Computed values

Q: What does AM05 give for MgSiN2 in R3m (-1.5% biaxial strain in the (0001) plane)?
A: The calculated band gap is 1.60 eV.
In the lab, unstrained MgSiN2 (Pna21) shows a band gap of 5.6 eV (X-ray emission and absorption).